| Formula | System | Method | Remark | E_t − E_v (+1/-1), a-HfO2 [eV] |
|---|---|---|---|---|
| extra H atom at an interstitial site near the amorphous HfO2/amorphous Al2O3 interface | on the a-Al2O3 side, 4.6 Å from interface 2, bonds: 1 O at charge +1, 2 Al at charge -1 | r2SCAN | one site in one model; the same calculation in HSE06 missed its lab check | 2.95 |